We ran PBEsol+D3 on the (11-20) surface of HgSbP (P3m1) (3.8 Å film) (remark: doubtful: it includes the strain energy of another functional's geometry) and found that its surface energy is 0.6 J/m2. When the (010) CuBaSbSe3 surface (P21/m, monoclinic) (6.2 Å film) is calculated with MACE-MPA-0 (machine-learned potential), the surface energy is 0.4 J/m2. When the (110) Pt2MoSi2Ge surface (Pmc21, orthorhombic) (9.8 Å film) is calculated with PBEsol, the surface energy is 2.0 J/m2. When the (100) Cu2YSi2 surface (I4/mmm, tetragonal) (5.9 Å film) is calculated with PET-OMAD-S (machine-learned potential), the surface energy is 1.7 J/m2. We ran PBEsol on the (100) Zn4Rh2Y surface (P42/mnm, tetragonal) (3.7 Å film) and found that its surface energy is 1.6 J/m2. When the (0001) BiCo3La3 surface (P63/m, hexagonal) (10.6 Å film) is calculated with r²SCAN, the surface energy is 1.0 J/m2. When the (100) AlCu2BSe4 surface (I-4, tetragonal) (10.8 Å film) is calculated with HSE06, the surface energy is 0.8 J/m2. When the (11-20) Al3In2P4Sb surface (R3m, rhombohedral) (4.1 Å film) is calculated with r²SCAN, the surface energy is 0.6 J/m2. We ran PBEsol on the (001) Tl2CO3 surface (C2/m, monoclinic) (19.2 Å film) and found that its surface energy is 0.1 J/m2. When the (001) In2Se surface (Cmcm, orthorhombic) (9.0 Å film) is calculated with SOGGA (remark: doubtful: it includes the strain energy of another functional's geometry), the surface energy is 0.3 J/m2. When the (11-20) Al3NbTi2 surface (P-3m1, trigonal) (9.0 Å film) is calculated with LDA (remark: doubtful: it includes the strain energy of another functional's geometry), the surface energy is 1.8 J/m2. When the (100) SnNb5 surface (Cmmm, orthorhombic) (9.2 Å film) is calculated with r²SCAN, the surface energy is 2.1 J/m2. We ran LDA on the (110) surface of CoSn4 (Ccce) (10.9 Å film) (remark: doubtful: it includes the strain energy of another functional's geometry) and found that its surface energy is 0.8 J/m2. We ran PET-OMat-S (machine-learned potential) on the (001) surface of V7W2Mo2 (C2/m) (17.1 Å film) and found that its surface energy is 2.9 J/m2. When the (100) TaSr2RbO5 surface (Immm, orthorhombic) (8.0 Å film) is calculated with optB86b-vdW (remark: doubtful: it includes the strain energy of another functional's geometry), the surface energy is 1.0 J/m2. We ran EAM (force field) on the (001) AlAg surface (Fd-3m, cubic) (8.0 Å film) and found that its surface energy is 1.0 J/m2. When the (11-20) surface of LaFe2Si (R3m) (5.9 Å film) is calculated with PET-OMat-S (machine-learned potential), the surface energy is 1.5 J/m2. When the (110) HfCu2Rb2Te4 surface (C2/m, monoclinic) (11.9 Å film) is calculated with r²SCAN, the surface energy is 0.3 J/m2. When the (100) GaAg2BS4 surface (I-4, tetragonal) (11.0 Å film) is calculated with HISS (remark: doubtful: it includes the strain energy of another functional's geometry), the surface energy is 0.7 J/m2. We ran PBEsol on the (110) PbSr2 surface (Pnma, orthorhombic) (9.1 Å film) and found that its surface energy is 0.6 J/m2. When the (101) AuPt5V4 surface (P4/mmm, tetragonal) (10.7 Å film) is calculated with r²SCAN (remark: doubtful), the surface energy is 2.2 J/m2. We ran MACE-MPA-0 (machine-learned potential) on the (010) Ru6V5Si surface (Cmmm, orthorhombic) (19.0 Å film) and found that its surface energy is 2.3 J/m2. We ran HISS on the (11-20) CuAuPt2 surface (R-3m, rhombohedral) (12.4 Å film) (remark: doubtful: it includes the strain energy of another functional's geometry) and found that its surface energy is 1.8 J/m2. When the (110) Hf3Mg5 surface (P4/mmm, tetragonal) (4.4 Å film) is calculated with MS0 (remark: doubtful: it includes the strain energy of another functional's geometry), the surface energy is 1.1 J/m2. We ran PBEsol on the (110) CdS surface (P42/mnm, tetragonal) (7.5 Å film) and found that its surface energy is 1.2 J/m2. When the (001) IrPTe surface (P213, cubic) (6.0 Å film) is calculated with LDA (remark: doubtful: it includes the strain energy of another functional's geometry), the surface energy is 1.4 J/m2. We ran r2SCAN+rVV10 on the (010) Nb2Mg2O7 surface (C2/m, monoclinic) (13.1 Å film) and found that its surface energy is 0.9 J/m2. We ran EAM (force field) on the (001) Al3Ag surface (P4/nmm, tetragonal) (15.8 Å film) and found that its surface energy is 1.1 J/m2. We ran r2SCAN+SOC on the (110) surface of TaNb3Ru4 (P4/mmm) (10.7 Å film) (remark: doubtful: it includes the strain energy of another functional's geometry) and found that its surface energy is 2.5 J/m2. When the (010) surface of Ti6RuCu5 (Cmm2) (13.1 Å film) is calculated with PET-MAD-S 1.6 (machine-learned potential), the surface energy is 1.9 J/m2. When the (100) InZn3Ca4 surface (I4/mmm, tetragonal) (5.2 Å film) is calculated with PET-OMat-S (machine-learned potential), the surface energy is 0.6 J/m2. When the (110) SnCu2S2Se surface (Cmc21, orthorhombic) (17.3 Å film) is calculated with r2SCAN+SOC, the surface energy is 0.4 J/m2.